Calculated properties

crystal  symmetry  case  method  remark  result
CuV4  Fmmm  pressure: 12 GPa  MACE-MPA-0 (machine-learned potential)  -  volume 12.4 Å³ per atom
Ga2S2Te  I4_1md  -3% (110) biaxial strain, out-of-plane dimension fixed  EV93  doubtful  hole mass (harmonic mean over directions) 0.638 m_e
AsS2  C2/m  +2% strain applied along the [010] axis  r2SCAN+D3(BJ)  -  mean electron mass 0.59 electron masses
C14H8Fe2N6O4S4  P-1  pressure: 4 GPa  rVV10  -  mean electron mass 5.15 electron masses